Simulation summary

Formula  Symmetry  Method  G-modulus [GPa]  E-modulus [GPa]
ordered Cu₃Sn₀.₅Ge₀.₅  Pmm2, orthorhombic  r²SCAN  47  125